First-principles data

Formula, Space group, Functional, Theoretical band-gap energy [eV]
ThNiSi, I4₁md, hybrid DFT (HSE06), 0.0